DFT results

* cubic boron nitride, Fe substitutional on B, charge -1, spin 2, about D2d symmetry, nucleus: Fe with 4 N at 1.84 Å, part of the defect and with the most spin: DD-PBE0 on HSE06 geometries (remark: transition-metal guests' couplings missed their lab check; the orbital term is left out, and may be large) isotropic ⁵⁷Fe hyperfine coupling a -10.9 MHz, axial ⁵⁷Fe hyperfine coupling b (A∥ = a + 2b) 5.62 MHz
* beta-Ga2O3 [C2/m], Fe on Ga's site next to Ge on Ga's site, charge +1, spin 5/2, on the Ga site with 4 O at a mean 1.84 Å and the Ga site with 6 O at a mean 2.00 Å, about C1 symmetry, nucleus: Fe with 6 O at 1.93 to 2.22 Å, part of the defect and with the most spin: HSE06 (remark: transition-metal guests' couplings missed their lab check; the orbital term is left out, and may be large) isotropic ⁵⁷Fe hyperfine coupling a -20.7 MHz, axial ⁵⁷Fe hyperfine coupling b (A∥ = a + 2b) 0.11 MHz
* c-elemental silicon, interstitial Fe atom complexed with Au at a substitutional site, charge +1, spin 1, about Cs symmetry, nucleus: Fe with 9 Si at 2.42 to 2.86 Å and 1 Au at 2.59 Å, part of the defect and with the most spin: HSE06 (remark: transition-metal guests' couplings missed their lab check; may be spin-contaminated; the orbital term is left out, and may be large) isotropic ⁵⁷Fe hyperfine coupling a -13.2 MHz, axial ⁵⁷Fe hyperfine coupling b (A∥ = a + 2b) 3.71 MHz
* wurtzite gallium mononitride, Li substitutional on Ga complexed with a Fe substitutional on Ga, charge -2, spin 5/2, about Cs symmetry, nucleus: Fe with 4 N at 1.88 to 2.02 Å, part of the defect and with the most spin: HSE06 (remark: transition-metal guests' couplings missed their lab check; the orbital term is left out, and may be large) isotropic ⁵⁷Fe hyperfine coupling a -14.0 MHz, axial ⁵⁷Fe hyperfine coupling b (A∥ = a + 2b) -0.19 MHz
* cubic yttrium sesquioxide, Fe substitutional on Y, charge -1, spin 2, on the Y site with 6 O at a mean 2.28 Å, about Ci symmetry, nucleus: Fe with 6 O at 2.22 to 2.31 Å, part of the defect and with the most spin: HSE06 (remark: transition-metal guests' couplings missed their lab check; the orbital term is left out, and may be large) isotropic ⁵⁷Fe hyperfine coupling a -22.7 MHz, axial ⁵⁷Fe hyperfine coupling b (A∥ = a + 2b) -5.41 MHz
* cubic C (carbon) [Fd-3m], Fe at a substitutional site, charge -1, spin 1/2, about C3v symmetry, nucleus: Fe with 4 C at 1.75 Å, part of the defect and with the most spin: HSE06 (remark: transition-metal guests' couplings missed their lab check; the orbital term is left out, and may be large) isotropic ⁵⁷Fe hyperfine coupling a -0.40 MHz, axial ⁵⁷Fe hyperfine coupling b (A∥ = a + 2b) 22.2 MHz
* MgO [Fm-3m], Fe on Mg's site, charge +1, spin 5/2, about Oh symmetry, nucleus: Fe with 6 O at 2.05 Å, part of the defect and with the most spin: DD-PBE0 on HSE06 geometries (remark: transition-metal guests' couplings missed their lab check; the orbital term is left out, and may be large) isotropic ⁵⁷Fe hyperfine coupling a -22.4 MHz, axial ⁵⁷Fe hyperfine coupling b (A∥ = a + 2b) 0.00 MHz